NiCu (C2/m) / GGA-PBE / net magnetic moment μ 0.09 μB/atom
SnHfSi2O8 (No. 71) / TASK / electron band mass 0.41 m₀
ordered W0.4Mo0.6 (No. 12), neutral molybdenum vacancy (site 2 of 2), 25-atom cell, W-rich / r²SCAN (remark: doubtful: it includes the strain energy of another functional's geometry) / E_form 3.17 eV
ordered InSe0.5S0.5 (No. 160) / SevenNet-l3i5+D3(BJ) (machine-learned potential) / VRH shear modulus G 12.06 GPa / Hill-averaged Young's modulus 32.08 GPa / stiffness matrix element C11 68.24 GPa / stiffness matrix element C12 34.85 GPa / stiffness matrix element C13 13.49 GPa / stiffness matrix element C33 41.36 GPa